Computed values

r2SCAN predicts that a Zn atom (bonded to 4 O at 1.90 to 2.14 Å) in a-InGaZnO4 at a low density of 5.24 g/cm³ (non-defective cell, melt-quench realization 7) (remark: such values missed their lab check; a learned potential made the glass) has a C_Q (e²qQ/h) of ⁶⁷Zn of -22.2 MHz and a quadrupolar asymmetry parameter ηQ of 0.37.
ωB97M-V//r2SCAN+rVV10 gives the reaction O-SiMe3* + SiH(NMe2)3 → O-SiH(NMe2)2* + SiMe3(NMe2) (inhibitor's displacement; following O-H* + SiMe3(NMe2) → O-SiMe3* + HNMe2; the grafted Si is bonded to one O of the surface) on alpha-cristobalite SiO2 (101) surface, single silanol coverage 4.9 /nm² (1.63 nm² supercell) (remark: not checked against measurements; a higher saddle may lie on the way) a ΔE‡ (from the adsorbed state) of 2.40 eV, a transition-state energy relative to the separated reactants of 1.32 eV, a reverse activation energy from the adsorbed products of 1.90 eV and an overall energy barrier including desorption (largest rise from any state to a later one) of 2.40 eV.